First-principles data

[HSE06 ΔSCF on r2SCAN geometries] amorphous In-Zn oxide (In:Zn = 1:1), defect-free (remark: such values missed their lab check; a learned potential made the glass): shift of the mean BE(O 1s) − BE(Zn 2p) versus crystalline ZnO, maximum over 7 quenched samples = -0.41 eV, 1σ spread of the change in the mean binding energy difference (O 1s − Zn 2p) across 7 quenched samples = 0.06 eV